Ba3Mg2Cu2Sb4 [P-3m1] / DFT-LDA / volume per atom: 29 Å³/atom